Calculated properties

crystal	symmetry	system	method	result	experiment
rutile F2Mg	P42/mnm	(110) in-plane biaxial strain of +1%	PBEsol	static dielectric constant 5.6	unstrained F2Mg (P42/mnm): static permittivity 5.5
ordered Ga0.5Al0.5Se	I4/mcm	(001) in-plane biaxial strain of +0.5%	SCAN+rVV10	mean atomic volume 23.5 Å3/atom	-